Simulation summary

HfNBr in bilayer form / r²SCAN+rVV10 / W_sep 0.265 J/m2 / interlayer sliding stiffness 10.0 GPa/nm / vertical gap between the layers' outermost atomic centres 3.26 Å
LiBr (100) on top of SrTiN₂ (001) / r²SCAN+rVV10 / ideal work of separation 0.842 J/m2 / shortest distance across the interface 2.22 Å / interface dipole potential step ΔV 3.13 eV
I4/mcm TiSb2(110) on F-43m BeS(110) / r²SCAN+rVV10 with HSE06 band edges (remark: this method failed a lab check: a barrier's change between two metals on one substrate) / Schottky barrier height for electrons 1.65 eV / Schottky barrier height for holes 2.43 eV
LuS (100) on top of MgS (100) / r²SCAN+rVV10 (remark: this method failed a lab check: work of separation) / ideal work of separation 1.30 J/m2